Simulation summary

CaAl2Si2-type Mg₂BaAs₂ (P3̄m1) / DFT (r2SCAN) / shear modulus G 37 GPa / elastic modulus (E) 88 GPa
wurtzite manganese monoxide / r2SCAN+U / shear modulus G 26 GPa / elastic modulus (E) 72 GPa [measured: MnO (cubic, Fm-3m): Young's modulus 173 GPa (polycrystal, 293 K); MnO (rock salt, Fm-3m): shear modulus 68.9 GPa (single crystal, 303 K, Hill average from single-crystal constants, resonance)]
BaNaBO₃ (C2/m) / r2SCAN+rVV10 / shear modulus G 31 GPa / elastic modulus (E) 82 GPa
Nb₂Ti₂C₃ (R3̄m) / DFT (r2SCAN) / shear modulus G 154 GPa / elastic modulus (E) 382 GPa
Ti5Hg2C3 (R-3m) / DFT (r2SCAN) / shear modulus G 92 GPa / elastic modulus (E) 230 GPa
HgCs₂Te (Fm3̄m) / r2SCAN+rVV10 / shear modulus G 7 GPa / elastic modulus (E) 19 GPa
Bi₂Ba₃O₈ (R3̄m) / DFT (r2SCAN) / shear modulus G 21 GPa / elastic modulus (E) 56 GPa
Mn₃V₂Ti₃ (R3m) / DFT (r2SCAN) / shear modulus G 57 GPa / elastic modulus (E) 143 GPa
Th₅Si₆ (Cmmm) / DFT (r2SCAN) / shear modulus G 45 GPa / elastic modulus (E) 117 GPa
TiCa₂O₄ (I4/mmm) / DFT (r2SCAN) / shear modulus G 91 GPa / elastic modulus (E) 228 GPa
Ni₄Cu₃BiO₁₂ (Im3̄) / DFT (r2SCAN) / shear modulus G 96 GPa / elastic modulus (E) 251 GPa
Mg₂GeSiN₄ (Pc) / r2SCAN+rVV10 / shear modulus G 101 GPa / elastic modulus (E) 255 GPa
RhNaO₂ (P6₃/mmc) / r2SCAN+rVV10 / shear modulus G 65 GPa / elastic modulus (E) 169 GPa
Au₃LaSr (Cmcm) / DFT (PBEsol) / shear modulus G 20 GPa / elastic modulus (E) 55 GPa
Sn₄AuRb₃ (Pmmn) / DFT (r2SCAN) / shear modulus G 8 GPa / elastic modulus (E) 21 GPa
wurtzite HgS (P63mc) / DFT (PBEsol) / shear modulus G 16 GPa / elastic modulus (E) 43 GPa
Al₂Mg₂Te₂S₃ (P3̄m1) / DFT (r2SCAN) / shear modulus G 16 GPa / elastic modulus (E) 40 GPa
Pt₂CsS₃ (R3̄m) / r2SCAN+rVV10 / shear modulus G 18 GPa / elastic modulus (E) 47 GPa
Zn₅Fe₃ (Cmmm) / DFT (r2SCAN) / shear modulus G 55 GPa / elastic modulus (E) 144 GPa
protactinium nitride (PaN) (Fm3̄m) / DFT (r2SCAN) / shear modulus G 101 GPa / elastic modulus (E) 265 GPa
2H-CuYO₂ (P6₃/mmc) / DFT (r2SCAN) / shear modulus G 36 GPa / elastic modulus (E) 100 GPa
InSiS₃ (I4/m) / r2SCAN+rVV10 / shear modulus G 12 GPa / elastic modulus (E) 29 GPa
Ga3Se (R-3m) / DFT (r2SCAN) / shear modulus G 30 GPa / elastic modulus (E) 77 GPa
Ti3VGa2N2 (P3m1) / DFT (r2SCAN) / shear modulus G 122 GPa / elastic modulus (E) 296 GPa